DFT results

CsHgAsO4 in #2; r2SCAN shifted to the HSE06 gap; onset of direct absorption at 1 per μm 4.07 eV; theoretical onset above band gap 0.57 eV; onset of direct absorption at 10 per μm 4.99 eV; direct absorption at 589 nm 0.00 per μm; efficiency of an ideal solar cell 0.5 μm thick by direct absorption 0.2 %
RbPbLaCl6 in #163; r2SCAN shifted to the HSE06 gap + spin-orbit coupling; onset of direct absorption at 1 per μm 5.39 eV; theoretical onset above band gap 0.08 eV; onset of direct absorption at 10 per μm 5.39 eV; direct absorption at 589 nm 0.00 per μm; efficiency of an ideal solar cell 0.5 μm thick by direct absorption 0.0 %
K2HgUCl6 in R3; r2SCAN+U shifted to the HSE06 gap; onset of direct absorption at 1 per μm 3.34 eV; theoretical onset above band gap 0.41 eV; onset of direct absorption at 10 per μm 4.60 eV; direct absorption at 589 nm 0.00 per μm; efficiency of an ideal solar cell 0.5 μm thick by direct absorption 1.4 %
C20H28Cd3N2O20 in #2; r2SCAN+rVV10 shifted to the HSE06 gap; onset of direct absorption at 1 per μm 4.15 eV; theoretical onset above band gap 0.07 eV; onset of direct absorption at 10 per μm 4.30 eV; direct absorption at 589 nm 0.00 per μm; efficiency of an ideal solar cell 0.5 μm thick by direct absorption 0.0 %
C9H4CoN2O4 in #14; r2SCAN+rVV10 shifted to the HSE06 gap; onset of direct absorption at 1 per μm 4.22 eV; theoretical onset above band gap 0.16 eV; onset of direct absorption at 10 per μm 5.24 eV; direct absorption at 589 nm 0.00 per μm; efficiency of an ideal solar cell 0.5 μm thick by direct absorption 0.0 %
Ta2O2(SO4)3 in #33; r2SCAN shifted to the HSE06 gap; onset of direct absorption at 1 per μm 5.60 eV; theoretical onset above band gap 0.02 eV; onset of direct absorption at 10 per μm 5.68 eV; direct absorption at 589 nm 0.00 per μm; efficiency of an ideal solar cell 0.5 μm thick by direct absorption 0.0 %
YScO2S in #11; r2SCAN shifted to the HSE06 gap; onset of direct absorption at 1 per μm 4.54 eV; theoretical onset above band gap 0.56 eV; onset of direct absorption at 10 per μm 4.78 eV; direct absorption at 589 nm 0.00 per μm; efficiency of an ideal solar cell 0.5 μm thick by direct absorption 0.0 %
KBa2RhH8 in P-3m1; r2SCAN shifted to the HSE06 gap; onset of direct absorption at 1 per μm 3.54 eV; theoretical onset above band gap 0.86 eV; onset of direct absorption at 10 per μm 3.63 eV; direct absorption at 589 nm 0.00 per μm; efficiency of an ideal solar cell 0.5 μm thick by direct absorption 0.8 %
NaNpTiO6 in P-31c; r2SCAN shifted to the HSE06 gap + spin-orbit coupling; onset of direct absorption at 1 per μm 2.82 eV; theoretical onset above band gap 0.06 eV; onset of direct absorption at 10 per μm 3.83 eV; direct absorption at 589 nm 0.00 per μm; efficiency of an ideal solar cell 0.5 μm thick by direct absorption 6.3 %
CdSO4·H2O in P21/c; r2SCAN shifted to the HSE06 gap; onset of direct absorption at 1 per μm 6.71 eV; theoretical onset above band gap 1.08 eV; onset of direct absorption at 10 per μm 7.62 eV; direct absorption at 589 nm 0.00 per μm; efficiency of an ideal solar cell 0.5 μm thick by direct absorption 0.0 %
Sc2AlMoO6 in R3; r2SCAN+U shifted to the HSE06 gap; onset of direct absorption at 1 per μm 3.31 eV; theoretical onset above band gap 0.18 eV; onset of direct absorption at 10 per μm 4.20 eV; direct absorption at 589 nm 0.00 per μm; efficiency of an ideal solar cell 0.5 μm thick by direct absorption 2.0 %
Ba2OsN4 in P21/m; r2SCAN shifted to the HSE06 gap; onset of direct absorption at 1 per μm 3.23 eV; theoretical onset above band gap 0.13 eV; onset of direct absorption at 10 per μm 3.46 eV; direct absorption at 589 nm 0.00 per μm; efficiency of an ideal solar cell 0.5 μm thick by direct absorption 2.6 %